| compound | system | method | shortest P-Ni distance from the solute [Å] | shortest P-Si distance from the solute [Å] | Bader charge of the P solute [e] | Voronoi volume of the P solute [Å³] |
|---|---|---|---|---|---|---|
| P substituting for Si at the Σ5 (310)[001] symmetric tilt grain boundary in fluorite NiSi2 | most stable site, one solute atom per 0.92 nm² | r2SCAN | 2.19 | 2.33 | -1.23 | 15.8 |